Calculated properties

Ti4GeSi7 (112) surface [I212121] by r²SCAN -> surface energy σ 1.76 J/m^2
Ba2ZnAs2 [Ibam], (130) surface by r²SCAN -> surface energy σ 0.49 J/m^2